DFT results

formula; space group; system; functional; remark; result; lab value
NbW2; Cmmm; (010) face, thickness t = 9.1 Å; RPBE; -; work function 4.5 eV; -
TlInI2; -; two-dimensional (2D) nanosheet; DFT-PBE; doubtful; ionization energy 4.9 eV; -
MgV2O6; C2/m; (010) surface, 3.5 Å film; DFT-PBEsol; -; electron affinity 4.9 eV; -
CuO; P42/mmc; -; DFT (LDA); -; "density of states within about 0.2 eV of the Fermi level 0.553 states/eV per atom; mean Fermi velocity 3.008 10⁵ m/s"; -
AlGaP2; P3m1; (11-20) face, thickness t = 7.8 Å; HSE06@PBE; -; electron affinity 3.5 eV; -
L12 Au3Ag; Pm-3m; (111) surface, 7.0 Å film; AM05; -; work function 5.2 eV; -
B2NP; R3m; (11-20) surface, 8.6 Å film; DFT-PBEsol; doubtful: it includes the strain energy of another functional's geometry; surface energy 0.6 J/m2; -
ScGaS3; P3m1; two-dimensional (2D) nanosheet, 1-layer slab; TPSS; doubtful; electron affinity 3.8 eV; -
Bi2Sb2STe5; Pm; two-dimensional (2D) nanosheet, thickness of 3 layers; PBE+D3; -; calculated band gap 0.3 eV; -
Ga3As2Bi; P1; Ge dopant on a Ga site (site 5 of 6), on 1 of 12 sublattice sites; DFT-PBE; -; calculated gap between filled and empty levels 0.000 eV; -
CoFe; Imma; (001) surface, 7.9 Å film; DFT-r2SCAN; -; work function 4.9 eV; -
CuAl5; Cmmm; (100) face, thickness t = 7.9 Å; DFT (LDA); -; density of states within about 0.2 eV of the Fermi level 0.405 states/eV per atom; -
MoW2O9; Cmmm; -; r2SCAN+rVV10; doubtful: the cell and its end members may not have kept one structure; energy of mixing from WO3 and MoO3 in the P6/mmm structure 0.972 meV/atom; -
Cd2Zn6S6TeSe; Pm; -; DFT-PBEsol; -; "hole mass (harmonic mean over directions) 0.303 m_e; energy of mixing from CdZn3S3Se and CdZn3S3Te in the R3m structure 0.969 meV/atom"; -
Nb2Mo3; C2/m; -; MACE-MPA-0 (machine-learned potential); -; "shear modulus (Hill average) 84.06 GPa; Young's modulus (Hill average) 228.4 GPa; Poisson's ratio (Hill average) 0.358; longitudinal speed of sound in a polycrystal 6.338 km/s; transverse speed of sound in a polycrystal 2.977 km/s; elastic Debye temperature 391.2 K"; Nb0.4Mo0.6 (alloy, bcc, Im-3m): Debye temperature 429 K (calorimetric)
In4Te2SeS; P3m1; neutral Te-on-In antisite (site 1 of 4), 32-atom supercell; PBE+D3(BJ); doubtful: the moment doesn't fit the electron count, so bands are partly filled on this k-mesh; "net spin moment of the cell 0.790 μB; largest spin moment on one atom 0.169 μB"; -